DFT results

| crystal | space group | system | theory | result |
|---|---|---|---|---|
| Ge2N8Si3Sn | Pm, no. 6 | ε_[001] = +2%, uniaxial | GGA-PBEsol | theoretical lowest direct band-gap energy E_dir 2.212 eV |
| PdFeCoNi | Pmm2 | - | vdW-DF-cx | theoretical VBM–CBM gap 0.0 eV |
| antiperovskite BPbSc3 | - | +3% shear, axes [110] and [001] | WC | DOS near E_F (about ±0.2 eV) 0.277 states/eV per atom |
| BInNP | P3m1, no. 156 | -0.8% equibiaxial strain in (0001) | GGA-PBEsol | E(ε) − E(0) 1.774 meV per atom; mean in-plane stress σ_∥ (positive = tensile) -2.542 GPa |